Q: What does DFT-LDA give for monoclinic ordered W0.4Mo0.6 (1 0 0) (C2/m) (t_film = 19.4 Å)?
A: The density of states N(E) averaged over approximately E_F ± 0.2 eV is 0.685 states/eV per atom.

Task: estimate the DFT (PBEsol) result for a slab model of the (110) surface of Cr2Al (slab thickness of about 8 Å) (remark: doubtful).
Answer: density of states N(E) averaged over approximately E_F ± 0.2 eV 0.734 states/eV per atom

Task: estimate the DFT (PBE) result for N substituting for O in orthorhombic ZrO2 (Ccce) (12.5% N-doped, under -3.6% (110) epitaxial strain).
Answer: cell spin magnetic moment 1 Bohr magnetons and largest atomic spin magnetic moment 0.511 Bohr magnetons

Q: What does LDA+U give for N substituting for O (site 5 of 7) in triclinic Na2Mn3O7 (P-1) (1 of 14 replaced)?
A: The cell spin magnetic moment is 17 Bohr magnetons and the largest atomic spin magnetic moment is 2.967 Bohr magnetons.